Computed values

Q: What does LDA (VWN) give for the (101) face of epsilon-titanium(II) hydride (10.2-Å-thick slab) (remark: doubtful: it includes the strain energy of another functional's geometry)?
A: The surface energy is 1.76 J/m2.

Task: estimate the PBEsol result for a neutral O vacancy (3-fold site) in γ-HMnO2 in P21/c (32-atom cell, from the pure elements).
Answer: formation energy 4.05 eV

Q: What does PBEsol give for a Va_In[0] center (site 2 of 2) in Sc4In3N7 in C2/m, No. 12 (42-atom supercell, referenced to the pure elements) (remark: doubtful)?
A: The formation energy is 4.33 eV.

Task: estimate the MACE-MPA-0 (machine-learned potential) result for CdHgSSe in R3m, No. 160.
Answer: volume 28.7 Å³/atom